DFT results

compound	case	theory	remark	result
adlayer of AlCl on Al-terminated D023-ZrAl3(110)	cell cross-section 1.47 nm^2	RPBE//rev-vdW-DF2	not checked against measurements	mean adsorption energy per adsorbate (negative if bound) (9.5 per nm²) -1.36 eV
CO adsorbed on Si/Ti-terminated Ti5Si3(0001)	cell cross-section 1.44 nm^2	RPBE//rev-vdW-DF2	not checked against measurements; the surface itself rearranges; at best metastable in rev-vdW-DF2	mean adsorption energy per adsorbate (negative if bound) (15.3 per nm²) -0.21 eV
adlayer of cod on Al/Cu-terminated θ-CuAl2(101)	1.88 nm² cell, cod: 1,5-cyclooctadiene	r2SCAN+rVV10//rev-vdW-DF2	not checked against measurements	mean adsorption energy per adsorbate (negative if bound) (0.5 per nm²) -0.67 eV; mean adsorption energy per adsorbate (negative if bound) (1.6 per nm²) -0.82 eV; mean adsorption energy per adsorbate (negative if bound) (2.1 per nm²) -0.81 eV; mean adsorption energy per adsorbate (negative if bound) (3.2 per nm²) -0.84 eV
an adlayer of P(CH3)3 on Al/Cu-terminated η2-CuAl(001) (axes b < c < a)	1.23 nm² cell	optB88-vdW//rev-vdW-DF2	not checked against measurements	mean adsorption energy per adsorbate (negative if bound) (0.8 per nm²) -1.42 eV; mean adsorption energy per adsorbate (negative if bound) (1.6 per nm²) -1.40 eV; mean adsorption energy per adsorbate (negative if bound) (2.4 per nm²) -1.32 eV; mean adsorption energy per adsorbate (negative if bound) (3.2 per nm²) -1.12 eV
COD overlayer on Rh(100)	1.82 nm² cell, cod: 1,5-cyclooctadiene	RPBE//rev-vdW-DF2	not checked against measurements; a forced packing, past saturation	mean adsorption energy per adsorbate (negative if bound) (4.4 per nm²) 2.18 eV; mean adsorption energy per adsorbate (negative if bound) (5.0 per nm²) 3.51 eV